First-principles data

crystal, case, functional, remark, mean reaction energy per molecule [eV], reaction energy of putting back the most weakly held molecule [eV]
bare Cu(111) slab, "full inhibitor layer of 1-hexyne (bound by BuCCH → C6H9* + ½ H2), supercell area 1.48 nm², surface density 6.1 molecules per nm²", RPBE//r²SCAN+rVV10, r2SCAN+rVV10 missed its lab check on layers' densities and losses, 0.36, 0.52
bare Ru(0001), "full inhibitor layer of thiophene (bound by thiophene → C4H4S*), 1.57 nm² cell, 2.5 molecules per nm²", r²SCAN+rVV10, this method missed its lab check on layers' densities and losses; a denser layer of further products may form, -3.75, -2.73
bare (100) face of TiN, "full inhibitor layer of 1,2,4-triazole (bound by triazole → C2H2N3* + ½ H2), supercell area 1.78 nm², surface density 5.6 molecules per nm²", rev-vdW-DF2//r²SCAN+rVV10, r2SCAN+rVV10 missed its lab check on layers' densities and losses, -1.62, -1.24
a-Si₃N₄ with 4.3 NH₂/nm² and 4.3 NH/nm², "full inhibitor layer of butanoic acid (bound by nPrCOOH + NH2* → C4H7O2* + NH3), supercell area 1.16 nm², surface density 4.3 molecules per nm²", HSE06-D3(BJ)//r²SCAN+rVV10, r2SCAN+rVV10 missed its lab check on layers' densities and losses; one patch of a glass that a learned potential made; the slab has a lower form, -0.63, -0.46
amorphous Al2O3 with 7.2 OH per nm², "full inhibitor layer of methanesulfonic acid (bound by MeSO3H + OH* → CH3SO3* + H2O), 1.11 nm² cell, 3.6 molecules per nm²", rev-vdW-DF2//r²SCAN+rVV10, r2SCAN+rVV10 missed its lab check on layers' densities and losses; one patch of a glass that a learned potential made; the slab has a lower form, -0.88, -0.54
"methylated amorphous SiO2 (a model of SiOCH), with 2.8 Si-CH3 and 1.4 OH per nm²", "full inhibitor layer of HCOOH (bound by HCOOH + OH* → CHO2* + H2O), 1.45 nm² cell, 1.4 molecules per nm²", rev-vdW-DF2//r²SCAN+rVV10, r2SCAN+rVV10 missed its lab check on layers' densities and losses; another form might fill its gaps; one patch of a glass that a learned potential made; the full layer is unfavourable at 200 °C and 100 Pa; the slab may have a lower form, 0.33, 0.55
"H-terminated Ge(100)-(2×1), one H per surface dimer atom", "full inhibitor layer of (dimethylamino)trimethylsilane (bound by SiMe3(NMe2) + H* → SiC3H9* + C2H7N), supercell area 1.28 nm², surface density 3.1 molecules per nm²", ωB97M-V//r²SCAN+rVV10, r2SCAN+rVV10 missed its lab check on layers' densities and losses; the full layer is unfavourable at 200 °C and 100 Pa; this layer may not form, 0.04, 0.32
amorphous HfO2 with 6.7 OH per nm², "full inhibitor layer of 2,2,6,6-tetramethyl-3,5-heptanedione (enol) (bound by Hthd + OH* → C11H19O2* + H2O), 1.19 nm² cell, 1.7 molecules per nm²", rev-vdW-DF2//r²SCAN+rVV10, r2SCAN+rVV10 missed its lab check on layers' densities and losses; one patch of a glass that a learned potential made, -0.65, -0.57
bare Mo(110) slab, "full inhibitor layer of phenylphosphonic acid (bound by PhPO3H2 → PC6H6O3* + ½ H2), supercell area 1.54 nm², surface density 2.0 molecules per nm²", r²SCAN+rVV10, this method missed its lab check on layers' densities and losses, -5.40, -5.62
"hydroxylated monoclinic ZrO2(-111), with 4.5 bridging OH per nm²", "full inhibitor layer of 3-hexyne (bound by hexyne + H* → C6H11*), 1.33 nm² cell, 3.0 molecules per nm²", r²SCAN+rVV10, this method missed its lab check on layers' densities and losses; sensitive to the site; this layer may not form, -1.95, -2.02
bare W(110) slab, "full inhibitor layer of butanal (bound by butanal → C4H7O* + ½ H2), supercell area 1.48 nm², surface density 4.0 molecules per nm²", rev-vdW-DF2//r²SCAN+rVV10, r2SCAN+rVV10 missed its lab check on layers' densities and losses, -1.88, -1.69
"wurtzite-structure (B4) CoO(0001) with 5.7 bridging OH per nm², standing in for the native oxide of cobalt", "full inhibitor layer of butanethiol (bound by BuSH + OH* → C4H9S* + H2O), supercell area 1.40 nm², surface density 5.7 molecules per nm²", r²SCAN+rVV10, this method missed its lab check on layers' densities and losses, -0.83, -0.90
amorphous RuO₂ film on Ru(0001) bearing 3.8 OH/nm² (model of the native oxide on Ru), "full inhibitor layer of bis(dimethylamino)dimethylsilane (bound by SiMe2(NMe2)2 + H* → SiC4H12N* + C2H7N), supercell area 1.57 nm², surface density 1.9 molecules per nm²", optB88-vdW//r²SCAN+rVV10, r2SCAN+rVV10 missed its lab check on layers' densities and losses; its electronic state is in doubt; one patch of a glass that a learned potential made, -1.25, -1.25
hydroxylated hexagonal La₂O₃(0001) (10.0 OH/nm²), "full inhibitor layer of (dimethylamino)trimethylsilane (bound by SiMe3(NMe2) + H* → SiC3H9* + C2H7N), supercell area 1.20 nm², surface density 2.5 molecules per nm²", optB88-vdW//r²SCAN+rVV10, r2SCAN+rVV10 missed its lab check on layers' densities and losses; the slab has a lower form; this layer may not form, -1.21, -1.27
hydroxylated w-ZnO(0001) with 5.6 bridging OH nm⁻², "full inhibitor layer of (dimethylamino)trimethylsilane (bound by SiMe3(NMe2) + H* → SiC3H9* + C2H7N), supercell area 1.44 nm², surface density 2.8 molecules per nm²", optB88-vdW//r²SCAN+rVV10, r2SCAN+rVV10 missed its lab check on layers' densities and losses; this layer may not form, -1.16, -1.30
amorphous WO₃ with 4.1 × 10¹⁴ OH/cm² (model of W native oxide), "full inhibitor layer of trimethoxy(propyl)silane (bound by Si(nPr)(OMe)3 + H* → SiC5H13O2* + CH4O), supercell area 1.46 nm², surface density 2.0 molecules per nm²", r²SCAN+rVV10, this method missed its lab check on layers' densities and losses; one patch of a glass that a learned potential made, -0.76, -0.73